DFT results

At the r2SCAN+rVV10 level, a free-standing (1̄11) slab of monoclinic (P21/c) Hf₀.₅Zr₀.₅O₂ with 6 cation layers (Hf and Zr in alternate planes, 2×1 cell, bare, doped with 2 Y for Hf and 1 O vacancy per 88 Å² cell, dopants in the outermost cation layer) (remark: this method missed its lab check) shows a segregation energy from the film's middle (negative if favorable) of -1.234 eV per Y.

At the LDA on r2SCAN+rVV10 geometries level, a t-ZrO₂ (101) slab in vacuum (P42/nmc, 6 cation layers) (indexed on a 3.6 × 3.6 × 5.2 Å cell, with 2 H2O taken up on each face, doped with 2 Y for Zr and 1 O vacancy per 45 Å² cell, dopants in the outermost cation layer) (remark: the same calculation in r2SCAN+rVV10 missed its lab check) shows a segregation energy from the film's middle (negative if favorable) of -0.601 eV per Y.